Calculated properties

TiMoS₄ (R3m) was studied in DFT-LDA (remark: doubtful: it includes the strain energy of another functional's geometry), where its E_form equals -1.2 eV per atom.
Within r2SCAN meta-GGA, Al₂Se₅ (I4/m) (+1% uniaxial strain along [100]) is found to have an ε_s of 24.